Calculated properties

* PbAt2, two-dimensional (2D) nanosheet, 2L, parallel, top-layer At over bottom-layer Pb: HSE computed energy band gap 2.49 eV
* InSb2Se, sheet: DFT-LDA (remark: doubtful) work function φ 5.46 eV
* monoclinic calcium silver gold oxide Ca4AgAuO6 (C2/m), (1,1) superlattice: GGA-PBEsol V/N 13.5 Å3/atom
* trigonal magnesium chromium molybdenum nitride Mg2CrMoN4 (P-3m1), (2,2) superlattice: PET-OMat-S (machine-learned potential) V/N 9.3 Å3/atom